First-principles data

formula & symmetry & system & method & remark & result \\
\hline
cubic CoTi & #221 & - & PBEsol+DMFT & - & largest lasting moment of a d shell in the paramagnet 0.430 μB; largest instantaneous moment of a d shell 1.626 μB \\
trigonal AgCu2Ru & #156 & - & PET-OMat-S (machine-learned potential) & - & volume 13.9 Å³ per atom \\
tetragonal SeTeZn2 & #121 & - & Stillinger-Weber (force field) & - & elastic constant C44 34.65 GPa; highest zone-centre vibration of the computed cell 317.6 cm⁻¹; Poisson's ratio (Hill average) 0.316; longitudinal speed of sound in a polycrystal 4.524 km/s; transverse speed of sound in a polycrystal 2.348 km/s; elastic Debye temperature 265.6 K \\
MgLaPd2Ga & I-4m2 & - & r2SCAN & - & lattice constant a 4.155 Å; lattice constant c 11.85 Å \\
orthorhombic Ag4Cu(110) & #47 & d_slab = 4.5 Å & PBEsol & doubtful & density of states within about 0.2 eV of the Fermi level 0.364 states/eV per atom \\
monoclinic CsGaSe2 & #15 & - & HISS & - & theoretical band gap 3.88 eV \\
orthorhombic Ag2MgSe4Te(110) & #74 & d_slab = 5.6 Å & BLYP & - & ionization potential 4.64 eV \\
CdSn4Se5 & - & (001) film, about 15 Å thick ({100} on the underlying cubic axes), with S for the outermost Se & PBEsol & - & density of states within about 0.2 eV of the Fermi level 0.150 states/eV per atom \\
monoclinic AcSe4Tl2Y & #10 & neutral Y antisite on the Tl site (YTl) (site 1 of 2), 32 atoms per supercell & PBEsol & - & net spin moment of the cell 0.017 μB; largest spin moment on one atom 0.002 μB \\
Pb3CdSn3Te7 & P1 & neutral Cd-on-Te antisite (site 4 of 7), 28-atom cell, from the pure elements & r2SCAN+rVV10 & - & defect formation energy 2.14 eV \\
hexagonal bismuth tellurium chloride (BiTeCl) & #186 & isolated sheet, 3 monolayers & PBEsol & doubtful: the gap is so narrow that the bands may be inverted & hole mass (harmonic mean over directions) 1.482 m_e \\
HfZrTi2N4 & P4mm & (110) surface, 4.4 Å film & MS-B86bl & - & density of states within about 0.2 eV of the Fermi level 0.469 states/eV per atom \\